{"compound": "(110) ordered Hf0.75Zr0.25O2 surface", "space_group": "P2", "method": "DFT-r2SCAN", "surface energy σ [J m⁻²]": 1.6}
{"compound": "Ca6N3ClF2", "space_group": "P-3m1", "system": "(01-12) surface", "method": "DFT-r2SCAN", "surface energy σ [J m⁻²]": 0.9}
{"compound": "(11-20) CaGa2Sb2O7 surface", "space_group": "R32", "method": "DFT-r2SCAN", "surface energy σ [J m⁻²]": 0.6}
{"compound": "barium lead fluoride BaPbF4", "space_group": "P4/mmm", "system": "(102) surface plane", "method": "DFT-r2SCAN", "surface energy σ [J m⁻²]": 0.3}
{"compound": "ZrCuGe2", "space_group": "P4/nmm", "system": "(001) surface", "method": "DFT-r2SCAN", "surface energy σ [J m⁻²]": 1.5}
{"compound": "TiMo3 intermetallic", "space_group": "Immm", "system": "(001) surface plane", "method": "DFT-r2SCAN", "surface energy σ [J m⁻²]": 2.9}
{"compound": "CuBe2GaS4", "space_group": "I-42m", "system": "(102) surface", "method": "DFT-r2SCAN", "surface energy σ [J m⁻²]": 0.6}
{"compound": "(102) chalcopyrite silver aluminum telluride surface", "method": "DFT-r2SCAN", "surface energy σ [J m⁻²]": 0.4}
{"compound": "hafnium germanide Hf5Ge3", "space_group": "P6_3/mcm", "system": "(10-10) surface plane", "method": "DFT-r2SCAN", "surface energy σ [J m⁻²]": 1.9}
{"compound": "thallium lanthanum fluoride TlLaF4", "space_group": "P4/mmm", "system": "(102) surface plane", "method": "DFT-r2SCAN", "surface energy σ [J m⁻²]": 0.3}
{"compound": "europium ruthenium silicide EuRuSi2", "space_group": "P2_1/m", "system": "(10-1) surface plane", "method": "DFT-r2SCAN", "surface energy σ [J m⁻²]": 1.6}
{"compound": "CdGa2O4 (cadmium gallate)", "space_group": "Pnma", "system": "(111) surface plane", "method": "DFT-r2SCAN", "surface energy σ [J m⁻²]": 1.5}
{"compound": "ZrRhGa intermetallic", "space_group": "P-62m", "system": "(11-20) surface plane", "method": "DFT-r2SCAN", "surface energy σ [J m⁻²]": 1.9}
{"compound": "copper iron sulfide Cu3FeS4", "space_group": "I-42m", "system": "(101) surface plane", "method": "DFT-r2SCAN", "surface energy σ [J m⁻²]": 0.6}
{"compound": "(001) Mg2Sn2Sb3N surface", "space_group": "C2", "method": "DFT-r2SCAN", "surface energy σ [J m⁻²]": 0.5}
{"compound": "LiPd4Cd8", "space_group": "I4/mmm", "system": "(111) surface", "method": "DFT-r2SCAN", "surface energy σ [J m⁻²]": 0.9}
{"compound": "zirconium copper silicide ZrCuSi2", "space_group": "P4/nmm", "system": "(112) surface plane", "method": "DFT-r2SCAN", "surface energy σ [J m⁻²]": 1.8}
{"compound": "(22-1) In5P3S3 surface", "space_group": "Cm", "method": "r2SCAN+rVV10", "surface energy σ [J m⁻²]": 0.8}
{"compound": "BiNbO4", "space_group": "Pnna", "system": "(121) surface", "method": "DFT-r2SCAN", "surface energy σ [J m⁻²]": 0.7}
{"compound": "Zn4Se3S", "space_group": "R3m", "system": "(11-23) surface", "method": "DFT-r2SCAN", "surface energy σ [J m⁻²]": 0.6}
{"compound": "magnesium molybdenum oxide Mg3MoO6", "space_group": "R-3", "system": "(12-32) surface plane", "method": "DFT-r2SCAN", "remark": "perhaps lowered by a distortion", "surface energy σ [J m⁻²]": 1.0}
{"compound": "yttrium magnesium oxide Y4Mg3O9", "space_group": "R32", "system": "(10-17) surface plane", "method": "DFT-r2SCAN", "surface energy σ [J m⁻²]": 1.0}
{"compound": "copper cadmium gallium sulfide CuCdGaS3", "space_group": "C222_1", "system": "(201) surface plane", "method": "DFT-r2SCAN", "surface energy σ [J m⁻²]": 0.6}
{"compound": "Ca3Hg2 intermetallic", "space_group": "P4/mbm", "system": "(110) surface plane", "method": "DFT-r2SCAN", "surface energy σ [J m⁻²]": 0.7}